DFT results

r²SCAN run on tetragonal Zr3SiO8 in P4/mmm, No. 123 finished: density = 5.782 g cm⁻³, average nearest-neighbor distance = 2.141 angstrom, cell length a = 3.511 angstrom, c = 10.01 angstrom, ⟨d⟩ from the Si site to its 8 NNs = 2.092 angstrom
GFN1-xTB (tight binding) run on hexagonal AlB5N6 in P-62m, No. 189, -3% strain applied along the [1-100] axis (remark: doubtful) finished: harmonic mean of the directional hole effective masses = 1.024 m_e